First-principles data

optB88-vdW//r²SCAN+rVV10 predicts that the reaction [C4H9S]* + TaCl5 → Cl* + [C4H9S]TaCl4 at a full inhibitor layer of butanethiol (bound by BuSH → C4H9S* + ½ H2; 5.9 per nm²) on bare Mo(110) (1.54 nm² cell) (remark: not checked against measurements; the separated products may be too high) has an overall energy change of reaction from isolated reactants to isolated products of 1.11 eV.
RPBE//rev-vdW-DF2 gives bond scission in adsorbed AlH2(N(CH3)3) yielding the adsorbates AlH2 and N(CH3)3 on the W(110) facet (remark: this method puts whole depositions too far uphill) a ΔE_rxn (species adsorbed separately) of 0.78 eV.